When a (11-20) slab of InMnGaF6 (space group P312, trigonal) (10.9 Å film) is calculated with r2SCAN meta-GGA, the surface energy is 0.4 J/m2.
When a (110) slab of Nb5S2 (space group I4/mmm, tetragonal) (9.5 Å film) is calculated with r2SCAN+rVV10, the surface energy is 1.8 J/m2.
We ran HSE06 hybrid DFT on a (100) slab of ScGeSe (space group P4/nmm, tetragonal) (5.5 Å film) (remark: doubtful: it includes the strain energy of another functional's geometry) and found that its surface energy is 1.2 J/m2.
We ran HSE06 hybrid DFT on a (100) slab of VMoRu (space group P4/nmm, tetragonal) (12.1 Å film) (remark: doubtful: it includes the strain energy of another functional's geometry) and found that its surface energy is 3.2 J/m2.